Computed values

| compound | case | method | remark | result |
|---|---|---|---|---|
| gaseous GaHEt2 | name: diethylhydridogallium | ωB97M-V//ωB97X-D3(BJ) | the ion is at best metastable | contribution of gallium 4p atomic orbitals to the molecular orbital holding the excess electron in the relaxed anion 65 %; contribution of gallium 4s atomic orbitals to the molecular orbital holding the excess electron in the relaxed anion 12 %; contribution of hydrogen 1s atomic orbitals to the molecular orbital holding the excess electron in the relaxed anion 8 %; contribution of carbon 2p atomic orbitals to the molecular orbital holding the excess electron in the relaxed anion 6 %; portion of the geometry-optimised anion's extra-electron orbital falling outside the shells occupied in the free atoms 7 %; excess-electron orbital RMS radius (optimised anion) 2.2 angstrom |
| gaseous GaMe(SiMe3) | name: methyl(trimethylsilyl)gallium | ωB97M-V//ωB97X-D3(BJ) | - | contribution of gallium 4p atomic orbitals to the molecular orbital holding the excess electron in the relaxed anion 45 %; contribution of gallium 4s atomic orbitals to the molecular orbital holding the excess electron in the relaxed anion 23 %; contribution of silicon 3p atomic orbitals to the molecular orbital holding the excess electron in the relaxed anion 9 %; contribution of carbon 2p atomic orbitals to the molecular orbital holding the excess electron in the relaxed anion 8 %; contribution of hydrogen 1s atomic orbitals to the molecular orbital holding the excess electron in the relaxed anion 4 %; portion of the geometry-optimised anion's extra-electron orbital falling outside the shells occupied in the free atoms 5 % |